Simulation summary

| formula | system | theory | remark | result |
|---|---|---|---|---|
| bare amorphous Al2O3 | one impact of a neutral 35 eV Ar atom, incident along the normal, aimed at a point 0.1 Å from the middle of the widest gap between the top atoms, on a line that passes 0.60 Å from O 1.6 Å below the top and 1.78 Å from Al 1.7 Å below the top, slab at 0 K | r2SCAN molecular dynamics | one trajectory, not a mean; a learned potential made the glass | max. Ar depth relative to the highest host atom (positive below, negative above) 2.44 Å; closest approach d_min of the incident particle to any Al atom 2.04 Å; closest approach d_min of the incident particle to any O atom 1.59 Å; highest single-atom aluminum recoil energy in the target 2.84 eV; highest single-atom oxygen recoil energy in the target 11.99 eV |
| monoclinic HfO₂(1̄11) after fluorination to a coverage of 18.3 F/nm² | one impact of a neutral 25 eV Ar atom, incident along the normal, on a line that passes 1.88 Å from F 1.8 Å above the top and 1.18 Å from F 1.2 Å above the top, slab at 0 K | r2SCAN molecular dynamics | one trajectory, not a mean | max. Ar depth relative to the highest host atom (positive below, negative above) -0.73 Å; closest approach d_min of the incident particle to any F atom 1.72 Å; closest approach d_min of the incident particle to any Hf atom 2.25 Å; closest approach d_min of the incident particle to any O atom 2.71 Å |